DFT results

With HSE06+SOC, we obtain for InAs/In0.125Al0.875Sb on InAs(001) an electron barrier from the first layer into the second of 1.356 eV, a hole barrier from the first layer into the second of -0.340 eV, a calculated first layer's gap of 0.300 eV and a calculated second layer's gap of 1.315 eV.
With r2SCAN, we obtain for the Ti5Si3/Si(110) contact, with Li segregated at the interface an interface energy of 0.64 J/m².
With a dielectric-dependent hybrid+SOC, we obtain for K0.5Na0.5TaO3/BaTiO3 on GdScO3(001) (remark: this method failed a lab check: barrier for electrons) an electron barrier from the first layer into the second of -0.269 eV.
Calculations on a TbMg(100) (Pm-3m)/CuRhO2(01-12) (R-3m) junction with r2SCAN+rVV10 yield a shortest distance across of 2.15 Å and an interface dipole of -1.43 eV.
Calculations on amorphous La0.7Ti0.3O1N0.43 on GaN with r2SCAN with hybrid band edges (remark: a learned potential made the glass) yield a hole barrier of -0.713 eV.
With r2SCAN+rVV10 with dielectric-dependent hybrid r2SCAN band edges, we obtain for CdSnP2(100) (I-42d) with an AlInAs2(001) (P-4m2) [zincblende (100)] overlayer, lattice match 3 (remark: not checked against measurements) a valence offset (film less substrate) of 0.11 eV and a conduction offset (film less substrate) of 0.41 eV.
With r2SCAN with HSE06 band edges, we obtain for the NiAl/β-Ga2O3(100) contact (remark: this method failed its lab check) an electron barrier of 0.54 eV and a hole barrier of 3.64 eV.
With r2SCAN+rVV10, we obtain for a SiC2N4(111) (Pn-3m) (distorted by relaxation)/TiAl(101) (P4/mmm) junction (remark: this method missed its lab check) an electronic permittivity of the film's bulk crystal along the normal of 2.49.
With r2SCAN with hybrid band edges, we obtain for the Al0.7La0.3O1.5/GaN heterojunction (remark: a learned potential made the glass; this method failed a lab check: barrier for electrons) an electron barrier of 2.44 eV.
Calculations on a FePt(001) (P4/mmm)/VN(100) (Fm-3m) junction with r2SCAN+rVV10 yield a shortest distance across of 1.91 Å.
With r2SCAN+rVV10, we obtain for Nb(110)/ZrO2(110) (polar orthorhombic hafnia structure) (remark: this method failed a lab check: a work of adhesion's change between two substrates) a work of separation of 2.13 J/m², a work of adhesion (at most twice the metal's surface energy) of 2.13 J/m² and a contact angle of 98 degrees.
With HSE06+SOC, we obtain for the Hg0.625Mg0.375Se–Zn0.875Mg0.125Te heterointerface (substrate: GaSb(001)) an electron barrier from the first layer into the second of 1.606 eV, a hole barrier from the first layer into the second of -0.510 eV, a calculated first layer's gap of 0.922 eV and a calculated second layer's gap of 2.019 eV.
With r2SCAN+rVV10 with HSE06 band edges, we obtain for Pb2ZrTiO6(100) (I4mm) [perovskite (110)] with a SrCuAs(10-12) (P63/mmc) overlayer a valence offset (film less substrate) of 2.43 eV.
Calculations on Cu(111)/BaWO4(001) (scheelite structure) with r2SCAN+rVV10 yield a spacing of 2.23 Å.
Calculations on the Au/Ge(001) contact with r2SCAN yield an interface energy of 0.48 J/m².
With r2SCAN, we obtain for Ir3Ru on top of HfO2 (remark: a learned potential made the glass; this method failed a lab check: effective work function on HfO₂) an effective work function of 4.637 eV.
Calculations on Ir(111)/SnO2(110) (rutile structure) with r2SCAN+rVV10 with HSE06 band edges yield an electron barrier of 0.26 eV.
Calculations on a Zr(10-10) (P63/mmc)/ZnSb2O6(101) (P42/mnm) junction with r2SCAN+rVV10 (remark: this method failed a lab check: work of separation) yield a work of separation of 6.64 J/m².
Calculations on an AgInS2(110) (I-42d)/MgAl2Se4(0001) (R-3m) junction with r2SCAN+rVV10 yield a work of separation of 0.18 J/m², a shortest distance across of 3.50 Å and an interface dipole of 0.12 eV.
Calculations on the Zr/AlAs(001) contact with r2SCAN yield an interface energy of -1.30 J/m².
Calculations on the Pb/H-terminated diamond(110) contact with r2SCAN yield an interface energy of -0.53 J/m².
With r2SCAN, we obtain for Sc3Pt on top of ZrO2 (remark: a learned potential made the glass) a work function of the parted electrode of 3.179 eV and a unrelaxed work of separation of 4.358 J/m².
Calculations on a Sn(100) (I41/amd)/V3B4(110) (Immm) junction with r2SCAN+rVV10 yield a work of separation of 2.45 J/m², a shortest distance across of 2.38 Å and a contact potential of -0.79 eV.
Calculations on Zn(0001)/LaGaO3(120) (orthorhombic perovskite structure) with r2SCAN+rVV10 yield a spacing of 1.98 Å.
With r2SCAN+rVV10, we obtain for a Ga(010) contact to BiOCl monolayer a unrelaxed work of separation of 0.245 J/m², a spacing of 3.235 Å and a work function of the contact of 4.865 eV.
With r2SCAN+rVV10, we obtain for Mo(110)/Nb-terminated NbB2(0001) (aluminium diboride structure) (remark: this method failed its lab check) a work of separation of 5.54 J/m², a work of adhesion (at most twice the metal's surface energy) of 5.54 J/m² and a contact angle of 50 degrees.
With r2SCAN+rVV10, we obtain for an IrGe(101) (Pnma)/InSe(0001) (R3m) junction a shortest distance across of 2.56 Å and an interface dipole of 0.50 eV.
With r2SCAN with HSE06 band edges, we obtain for the V2C/GaN(000-1) contact (remark: this method failed its lab check) an electron barrier of 0.67 eV and a hole barrier of 2.48 eV.
Calculations on the Sc3RuC4/Cd2SeTe(110) contact with r2SCAN yield an interface energy of -0.10 J/m².
Calculations on a Zr2Si(001) (I4/mcm)/NbN(10-10) (P-6m2) junction with r2SCAN+rVV10 yield a work of separation of 3.77 J/m², a shortest distance across of 2.22 Å and a contact potential of -1.39 eV.
With r2SCAN, we obtain for BiNi on top of HfO2 (remark: a learned potential made the glass) a work function of the parted electrode of 4.025 eV and a unrelaxed work of separation of 0.175 J/m².
Calculations on the LuSi/Si(110) contact, with Zn segregated at the interface with r2SCAN with HSE06 band edges (remark: this method failed its lab check) yield an electron barrier of 0.49 eV and a hole barrier of 0.63 eV.